DFT results

Crystal, Case, Theory, Surface energy σ [J m-2]
NiAs-type IrSb, (202̄1) slab, DFT (PBEsol), 1.11